DFT results

wurtzite AlN (space group P63mc), Ga on Al's site next to Ge on Al's site, charge 0, spin 1/2, about Cs symmetry, nucleus: Al with 4 N at 1.86 to 1.90 Å, 3.16 Å from the atom with the most spin, mean of 2 alike / DD-PBE0 on HSE06 geometries (remark: this charge is never the stable one) / ²⁷Al nuclear quadrupole coupling constant (NQCC) 2.05 MHz / Voronoi atomic spin population ρ 0.010 electrons